Calculated properties

Compound	Symmetry	Method	EC − EF at the n-type doping limit [eV]
SrCaTi2O6	Cmcm	the study of doping limits (r²SCAN, against HSE06's band edges)	-1.08
rubidium aluminate (RbAlO2)	Pbca	the study of doping limits (r²SCAN, against HSE06's band edges)	1.26